[DFT-HSE06] silicon, C interstitial, charge +1, spin 1/2, about C2v symmetry, nucleus: Si with 4 Si at 2.34 to 2.36 Å, 3.29 Å from the atom with the most spin, mean of 4 alike: net spin within the atom's Voronoi cell = 0.035 electrons, s-orbital spin population in the atom's PAW sphere = 0.003 electrons, net p-electron spin within the atom's projector augmented-wave sphere = 0.014 electrons, d-projected spin magnetization within the atom's PAW sphere = 0.001 electrons